{"compound": "OH-terminated α-cristobalite SiO2(101) with 4.9 OH nm⁻² as single silanols", "system": "reaction O-AlMe2* + tBuOH → O-AlMe(OtBu)* + CH4 (co-reactant's ligand exchange; following O-H* + AlMe3 → O-AlMe2* + CH4; the grafted Al is bonded to one O and one OH of the surface), 1.63 nm² supercell", "method": "transition-state theory on r2SCAN+rVV10", "remark": "this method missed its lab check on barriers", "log10 of the rate constant of crossing the barrier in s⁻¹ (from the adsorbed state, 100 °C)": 3.4, "log10 of the rate constant of crossing the barrier in s⁻¹ (from the adsorbed state, 200 °C)": 5.4, "log10 of the rate constant of crossing the barrier in s⁻¹ (from the adsorbed state, 300 °C)": 6.6, "log10 of the rate constant of crossing the barrier in s⁻¹ (from the adsorbed state, 400 °C)": 7.5}